Calculated properties

compound	symmetry	system	theory	result
CaAg2SnS4(100)	I-42m	t_film = 15.3 Å	sX-LDA	calculated minimum direct band gap 1.996 eV
SrNbIr	P4/nmm	Nb-site W (WNb), 1-in-8 replacement	DFT (r2SCAN)	energy of substitution 0.92 eV